First-principles data

Q: What does PBEsol, harmonic give for Ga2RuLi [No. 225] (element: Ru)?
A: The PBEsol rms displacement of Ru along one axis at 298 K is 0.100 angstrom.

Task: estimate the PBEsol, harmonic result for CsCl-type ruthenium aluminide (element: Ru).
Answer: PBEsol rms displacement of Ru along one axis at 298 K 0.060 angstrom